Calculated properties

Crystal; Case; Theory; Remark; Surface reaction energy ΔE, each adsorbate in its own cell [eV]
reaction Ru(CH3)Cp(CO)2* → RuCp(CO)2* + CH3* on Ru(0001); -; optB88-vdW//rev-vdW-DF2; this method puts whole depositions too far uphill; -1.12
reaction Ir(acac)(CO)2* + O* → Ir(CH3C(O)CC(CH3)O)(CO)2* + OH* on Ir(211); acac: acetylacetonate; RPBE//rev-vdW-DF2; this method puts whole depositions too far uphill; -0.30
cyclo[CH(CH2CH3)CH2CH2CH2CH2CH2]* + * → cyclo[C(CH2CH3)CH2CH2CH2CH2CH2]* + H* over Mo(110); -; optB88-vdW//rev-vdW-DF2; not checked against measurements; 0.10
splitting of surface-bound HF into adsorbed fluorine and hydrogen atoms on Al/Co-terminated CoAl(110); -; RPBE//rev-vdW-DF2; not checked against measurements; -1.01